First-principles data

formula	system	functional	remark	Y 3d5/2 chemical shift referenced to the substrate's own Y 3d5/2 line [eV]
hydroxylated (111) surface of bixbyite-type Y2O3 with a bridging OH coverage of 3.1 nm⁻²	surface Y atom (bonded to 5 O, and to S of the adsorbate; 1.5 Å below the adsorbate-free surface's top heavy atom) beside reacted EtSH (split into C2H5S (on Y) and H (on O)), adsorption density 0.52 nm⁻²	HSE06 ΔSCF on r2SCAN+rVV10 geometries	its lab check passed, but had no case like this; other products may be lower; less sure for a transition metal in a compound	0.32